Q: What does HSE06 on r2SCAN geometries give for an O atom (bonded to 1 In, 1 Ga and 2 Zn at 1.88 to 2.29 Å) in InGaZnO4 (amorphous, quench rate = 3 K/ps) (quenched, defect-free, sample ID 5) (remark: such values missed their lab check; a learned potential made the glass)?
A: The quadrupole coupling C_Q of ¹⁷O is -2.39 MHz.